Computed values

Q: What does r²SCAN give for Ti4ZnBi2 (I4/mcm)?
A: The shear modulus is 49 GPa and the Young's modulus is 123 GPa.